First-principles data

bare Cu(111), reaction CoCp(CO)2 → Co(C5H5)(CO)* + CO* (CoCp(CO)2 = dicarbonyl(cyclopentadienyl)cobalt) at a full inhibitor layer of aniline (bound by aniline → C6H6N* + ½ H2; 5.4 per nm²), less one molecule per cell,, 1.48 nm² cell, gas at 10 Pa by transition-state theory on optB88-vdW//r²SCAN+rVV10 (remark: not checked against measurements; from a constrained structure, not a true saddle; the top may be a constrained point on the way into the layer; with estimated vibrations) → log10(k/s⁻¹) from the adsorbed state at 250 °C -13.2
dried non-crystalline SiO2 featuring exposed, strained Si sites and free OH groups at an areal density of 1.4 nm⁻², reaction [C6H5N]H* + Ru(EtCp)2 → [C6H5N]Ru(EtCp)* + EtCpH (Ru(EtCp)2 = bis(ethylcyclopentadienyl)ruthenium) at a full inhibitor layer of aniline (bound by aniline → C6H6N* + H*; 1.4 per nm²), less one molecule per cell,, 1.45 nm² slab cell, gas phase at 10 Pa by transition-state theory on HSE06-D3(BJ)//r²SCAN+rVV10 (remark: not checked against measurements; crowded by its periodic images; one patch of a glass that a learned potential made; the slab has a lower form; with estimated vibrations) → log10(k/s⁻¹) from the adsorbed state at 250 °C -19.5
bare cubic TaN(100), distorted, reaction Hf(NMe2)4 → Hf(NMe2)3* + NMe2* (Hf(NMe2)4 = tetrakis(dimethylamido)hafnium) at a full inhibitor layer of ethanol (bound by EtOH → C2H5O* + ½ H2; 7.8 per nm²), 1.54 nm² slab cell, gas phase at 10 Pa by transition-state theory on optB88-vdW//r²SCAN+rVV10 (remark: not checked against measurements; a structure isn't fully relaxed; from a constrained structure, not a true saddle; its electronic state is in doubt; the ideal slab's distortion is peculiar to this cell; the inhibitors move aside, over an unknown barrier; with estimated vibrations) → log10(k/s⁻¹) from the adsorbed state at 250 °C -37.7
bare TiN(100), reaction Ru(chd)(CO)3 → C9H7O3Ru* + H* (by C-H scission, on the surface's metal atoms; Ru(chd)(CO)3 = tricarbonyl(1,3-cyclohexadiene)ruthenium) at a full inhibitor layer of aniline (bound by aniline → C6H6N* + ½ H2; 4.5 per nm²), less one molecule per cell,, 1.78 nm² cell, gas at 10 Pa by transition-state theory on optB88-vdW//r²SCAN+rVV10 (remark: not checked against measurements; from a constrained structure, not a true saddle; with estimated vibrations) → log10(k/s⁻¹) from the adsorbed state at 250 °C -8.6
amorphous Si3N4 with 4.3 NH2 and 4.3 NH per nm², carrying the product of N-H* + Ru(EtCp)(NC4H4) → N-Ru(EtCp)* + pyrrole, reaction Ru(EtCp)* + H2 → RuH* + EtCpH, 1.16 nm² cell, gas at 10 Pa by transition-state theory on HSE06-D3(BJ)//r²SCAN+rVV10 (remark: not checked against measurements; a lower path may exist; its edge-sharing tetrahedra may be unusually reactive; one patch of a glass that a learned potential made; the precursor's own reaction is doubtful; the saddle covers only part of the step; the slab has a lower form; with estimated vibrations) → log10(k/s⁻¹) from the adsorbed state at 250 °C 1.5
amorphous HfO2 with 6.7 OH per nm², reaction O-H* + HfCl4 → O-HfCl3* + HCl at a full inhibitor layer of methanethiol (bound by MeSH + OH* → CH3S* + H2O; 3.3 per nm²), less one molecule per cell,, 1.19 nm² cell, gas at 10 Pa by transition-state theory on optB88-vdW//r²SCAN+rVV10 (remark: not checked against measurements; from a constrained structure, not a true saddle; one patch of a glass that a learned potential made; with estimated vibrations) → log10(k/s⁻¹) from the adsorbed state at 250 °C 3.5, base-10 logarithm of the reactive sticking coefficient, 250 °C -0.1
bare W(110), reaction Hf(NMe2)4 → Hf(NMe2)3* + NMe2* (Hf(NMe2)4 = tetrakis(dimethylamido)hafnium) at a full inhibitor layer of chlorotrimethylsilane (bound by SiMe3Cl → SiC3H9* + Cl*; 2.0 per nm²), 1.48 nm² cell, gas at 10 Pa by transition-state theory on r²SCAN+rVV10 (remark: not checked against measurements; from a constrained structure, not a true saddle; the inhibitors move aside, over an unknown barrier; the top may be a constrained point on the way into the layer; with estimated vibrations) → log10(k/s⁻¹) from the adsorbed state at 250 °C 0.4
Si0.5Ge0.5(100)-(2×1):H (1 H per dimer atom), reaction Si-H* + Hf(NEtMe)4 → Si-NEtMe* + HfH(NEtMe)3 (Hf(NEtMe)4 = tetrakis(ethylmethylamido)hafnium), 1.22 nm² slab cell, gas phase at 10 Pa by transition-state theory on ωB97M-V//r²SCAN+rVV10 (remark: r2SCAN+rVV10 missed its lab check on sticking probabilities; a lower path may exist; crowded by its periodic images; one random arrangement of the alloy; with estimated vibrations) → log10(k/s⁻¹) from the adsorbed state at 250 °C 3.2
clean Ru(10-10), reaction Ru(EtCp)2 → Ru(EtCp)* + EtCp* (Ru(EtCp)2 = bis(ethylcyclopentadienyl)ruthenium) at a full inhibitor layer of aniline (bound by aniline → C6H6N* + ½ H2; 3.3 per nm²), 0.92 nm² slab cell, gas phase at 10 Pa by transition-state theory on optB88-vdW//r²SCAN+rVV10 (remark: not checked against measurements; crowded by its periodic images; from a constrained structure, not a true saddle; its electronic state is in doubt; r2SCAN+rVV10's magnetism here may be an artefact; the inhibitors move aside, over an unknown barrier; with estimated vibrations) → log10(k/s⁻¹) from the adsorbed state at 250 °C -39.9
wurtzite CoO(0001) with 5.7 bridging OH per nm² (a model of native cobalt oxide), reaction [C2H5O]* + Ru(tmm)(CO)3 → [C2H5O]Ru(tmm)(CO)2* + CO (Ru(tmm)(CO)3 = tricarbonyl(trimethylenemethane)ruthenium) at a full inhibitor layer of ethanol (bound by EtOH + OH* → C2H5O* + H2O; 5.7 per nm²), less one molecule per cell,, 1.40 nm² slab cell, gas phase at 10 Pa by transition-state theory on optB88-vdW//r²SCAN+rVV10 (remark: not checked against measurements; from a constrained structure, not a true saddle; other bonds change too; this method nearly closes the oxide's gap; with estimated vibrations) → log10(k/s⁻¹) from the adsorbed state at 250 °C -17.5
model native oxide of W: a-WO3, 4.1 OH nm⁻², reaction C5H13O2Si* + H2 → C5H14O2Si + H* at a full inhibitor layer of trimethoxy(propyl)silane (bound by Si(nPr)(OMe)3 + H* → SiC5H13O2* + CH4O; 2.0 per nm²), 1.46 nm² slab cell, gas phase at 10 Pa by transition-state theory on ωB97M-V//r²SCAN+rVV10 (remark: r2SCAN+rVV10 missed its lab check on layers' densities and losses; one patch of a glass that a learned potential made; the saddle covers only part of the step; with estimated vibrations) → log10(k/s⁻¹) from the adsorbed state at 250 °C -15.5
hydroxylated w-ZnO(0001) with 5.6 bridging OH nm⁻², reaction O-[C3H9Si]* + Hf(NMe2)4 → O-Hf(NMe2)3* + [C3H9Si]NMe2 (Hf(NMe2)4 = tetrakis(dimethylamido)hafnium) at a full inhibitor layer of (dimethylamino)trimethylsilane (bound by SiMe3(NMe2) + H* → SiC3H9* + C2H7N; 2.8 per nm²), less one molecule per cell,, 1.44 nm² slab cell, gas phase at 10 Pa by transition-state theory on HSE06-D3(BJ)//r²SCAN+rVV10 (remark: not checked against measurements; an unconfirmed saddle; the polar slab has an unscreened field; with estimated vibrations) → log10(k/s⁻¹) from the adsorbed state at 250 °C -2.3